Simulation summary

Calculations on monoclinic GaBNSb [Cm, No. 8] with HSE yield an average volume per atom of 14.9 Å³ per atom. Calculations on Ge5SSeTe3 [Cm] (-2% biaxial strain in the (001) plane) with HISS+SOC yield a computed energy band gap of 0.68 eV. Calculations on rhombohedral Cd₃HgS₂Se₂ [R3m, No. 160] (+1.12% [0001]/[112̄0] shear strain) with Stillinger-Weber (force field) yield an E_strain of 0.300 meV per atom and a shear stress σs of 0.325 GPa. With HSE06+D3(BJ), we obtain for monoclinic MoSTe [Cm, No. 8] ([010] axis strained uniaxially by +3%) an average volume per atom of 20.4 Å³ per atom. Calculations on monoclinic Ag₂Cu₄AsPS₈ [Pm, No. 6] with HSE yield a mean separation ⟨d⟩ between phosphorus and its 4 closest neighbors of 2.068 Å and a mean separation ⟨d⟩ between arsenic and its 4 closest neighbors of 2.196 Å. Calculations on ZrSeTe [C2/m] (-1.6% uniaxial strain along [100]) with HSE (remark: doubtful) yield a computed energy band gap of 0.21 eV. Calculations on Sn2Si3C3 [Pm] (+1% biaxial strain in the (100) plane) with HSE yield a computed energy band gap of 0.00 eV. Calculations on monoclinic nickel phosphorus triselenide [C2/m, No. 12] ((001) biaxial strain, ε∥ = +3.6%, ε⊥ = 0) with HSE12s (remark: not the ground state) yield a largest atomic spin magnetic moment of 1.663 Bohr magnetons. With r2SCAN+rVV10, we obtain for monoclinic HgSbO₂F [P2₁/m, No. 11] (using the CdSbO₂F cell parameters) a computed minimum vertical band gap of 1.297 eV. Calculations on tetragonal LaIrP [I4₁md, No. 109] with r²SCAN (remark: without LO-TO splitting) yield a highest-frequency Γ mode without LO–TO splitting of 332 1/cm. Calculations on TiGeSi2O8 [Immm] with GGA-PBEsol yield a hole conductivity effective mass (directional harmonic mean) of 1.480 m0, a modulus of rigidity (Hill average) of 153.1 GPa, an isotropic Young's modulus in the Voigt–Reuss–Hill (VRH) scheme of 383.4 GPa, a frequency of the highest optical mode at Γ in the computed cell of 880.1 1/cm, a mixing energy relative to GeSiO₄ and TiSiO₄ in the Cmmm structure of 26.50 meV per atom and a Poisson's ratio (Voigt–Reuss–Hill average) of 0.252. Calculations on monoclinic Cs₂RbAuC₄N₄ [Cc, No. 9] with GGA-PBEsol yield a ΔEf of -0.14 eV atom⁻¹. Calculations on trigonal SrZn₂P₂ [P3̄m1, No. 164] (12 GPa) with GGA-PBEsol (remark: doubtful) yield an electron effective mass m* of 0.33 m0. Calculations on orthorhombic Sn₄SiGe₃ [Pmm2, No. 25] (+6.75% [001]/[100] shear strain) with GGA-PBEsol (remark: without LO-TO splitting) yield a highest-frequency Γ mode without LO–TO splitting of 334 1/cm. With r²SCAN, we obtain for MgCdZnO3 [P-3m1] a lowest Γ-point phonon frequency excluding acoustic modes (imaginary reported as negative) of 60.02 1/cm. Calculations on tetragonal KCdPO₄ [I4̄, No. 82] with optB88-vdW yield a ΔEf of -2.05 eV atom⁻¹.